First-principles data

* GaSnTi4 [P-6m2], (11-20) face, 4.6 Å thin film: rev-vdW-DF2 (remark: doubtful: it includes the strain energy of another functional's geometry) E_surf 1.6 J/m2
* HfO6Si2 [C2/c]: hybrid DFT (HSE06) calculated maximum gap around the Fermi energy 7.450 eV, calculated occupied-unoccupied gap 7.450 eV
* Bi2In3Sr2 [C2/m], (1 0 0) face, 5.6 Å thin film: hybrid DFT (HSE06) calculated band-gap energy 0.0 eV
* L12 FePd3 [Pm-3m], Bi substituting for Pd, 1 in 24: DFT (r2SCAN) substitutional energy 0.6 eV
* FeNa2Se2 [Ibam], Cu dopant on a Fe site (Cu_Fe), 1-in-6 replacement: hybrid DFT (HSE06) (remark: not the ground state) unit-cell parameter a 6.710 Å, b-axis length 11.91 Å, c-axis length 5.894 Å, avg. dopant–NN distance (4 neighbors) 2.518 Å, relative change in mean atomic volume 1.028 %
* PtY2Zn3 [Pmm2], neutral vacant Zn site (Va_Zn) (next to 3 Zn), 24-atom cell, μi = μi(pure element): DFT (PBEsol) ΔEf 1.5 eV
* Al2Ga6TeS5Se2 [Cm]: rev-vdW-DF2 calculated band-gap energy 1.1 eV
* HgS3Zn2 [R3m]: HSEsol calculated minimum direct band gap 1.633 eV
* Mo5NbW2 [I4/mmm], neutral vacant W site (Va_W), 32-atom cell, μi = μi(pure element): DFT (r2SCAN) ΔEf 4.0 eV
* orthorhombic LuAP, (0 0 1) face, 7.6 Å thin film: PET-OMat-S (machine-learned potential) E_surf 1.6 J/m2
* Ir6MoV [P-6m2], neutral Mo-on-Ir antisite (Mo_Ir) (site 2 of 2), supercell of 24 atoms: DFT (PBEsol) density of states N(E) averaged over approximately EF ± 0.4 eV 0.587 states/eV per atom
* AlCoCuTa [P4mm], Au dopant on a Co site (Au_Co), 1-in-8 replacement: HSE12s density of states N(E) averaged over approximately EF ± 0.4 eV 0.407 states/eV per atom
* GeMg2O8Si2 [C2/m], (0 0 1) face, 22.9 Å thin film: hybrid DFT (HSE06) IP 7.8 eV
* Cu3S8Ti3 [R-3m]: PET-MAD-S 1.6 (machine-learned potential) C44 17.80 GPa, Poisson's ratio (Voigt–Reuss–Hill average) 0.365, aggregate compressional wave velocity VP 5.667 km s⁻¹, transverse sound velocity vt of the polycrystalline aggregate 2.616 km s⁻¹, θD^el 336.5 K
* Al5W [P6_322]: optB86b-vdW density of states N(E) averaged over approximately EF ± 0.4 eV 0.191 states/eV per atom
* AgIn2Ni2 [P-3m1], (11-20) face, 8.6 Å thin film: HISS (remark: doubtful) density of states N(E) averaged over approximately EF ± 0.2 eV 0.415 states/eV per atom
* Al3FeRh2 [P4/mmm], (1 1 0) face, 8.3 Å thin film: hybrid DFT (HSE06) density of states N(E) averaged over approximately EF ± 0.2 eV 0.318 states/eV per atom, electron spin polarization in an energy window around EF -17.22 %, largest atomic spin magnetic moment 2.788 μ_B
* NbSi2Ti2 [P4/mbm]: revTPSS optical reflectivity at a wavelength of 589 nm 51.56 %, optical constant n at 589 nm 3.565, extinction coefficient at 589 nm 2.932, optical constant n at 193 nm 1.884, extinction coefficient at 193 nm 2.493
* BaGaPt [P2_13], (0 0 1) face, 6.8 Å thin film: AM05 calculated band-gap energy 0.0 eV
* Ge3N4O3Y2, film, in (100) orientation,, ca. 8 Å thick, in the ordered crystal's own setting: DFT (PBEsol) electron affinity χ 3.9 eV
* BiIn2P [I-42d], (1 1 0) face, 6.7 Å thin film: DFT (PBEsol) E_surf 0.5 J/m2
* Br4Cl2MnTl2 [I4/mmm], (1 0 1) face, 11.4 Å thin film: HISS electron affinity χ 6.3 eV
* wolframite-type gallium tantalate, (0 0 1) face, 9.9 Å thin film: hybrid DFT (HSE06) E_surf 1.4 J/m2
* Al3Si2Y2 [C2/m], (1 0 0) face, 14.9 Å thin film: DFT (r2SCAN) density of states N(E) averaged over approximately EF ± 0.2 eV 0.417 states/eV per atom
* Cu2Se4Si [I-42m], (1 0 1) face, 4.7 Å thin film: PBEsol+DMFT highest long-lived on-site d-electron moment in the paramagnetic (PM) phase 0.041 μ_B, largest instantaneous d-shell magnetic moment 0.407 μ_B, quasiparticle mass enhancement 1.010
* C3IrNP2Sr3 [Pm]: rev-vdW-DF2 calculated band-gap energy 0.2 eV
* CrRu3 [Pmmn], (0 0 1) face, 9.2 Å thin film: optB88-vdW work function Φ 4.6 eV
* MoTe2 (molybdenum ditelluride) [P-6m2], 2D slab, thickness of 2 layers: DFT (LDA) IP 5.1 eV; vs expt.: MoTe2 (P63/mmc): ionisation energy = 4.9 eV ((0001) face, photoemission)
* BiTeU [P4/nmm], (1 0 0) face, 4.3 Å thin film: DFT (PBEsol) density of states N(E) averaged over approximately EF ± 0.2 eV 2.571 states/eV per atom, electron spin polarization in an energy window around EF 94.94 %, largest atomic spin magnetic moment 2.483 μ_B
* AlCu2GaO4 [Pmma], neutral F interstitial defect (F_i), 32-atom cell, μi = μi(pure element): DFT (r2SCAN) ΔEf -1.8 eV
* F4Fr5H [I4/m]: HSE12+SOC electron effective mass m* 0.60 m0
* Mo4S5Se5W [Cm]: SevenNet-0+D3(BJ) (machine-learned potential) wavenumber of the lowest-lying optical phonon at the Brillouin zone centre (negative if imaginary) 44.96 1/cm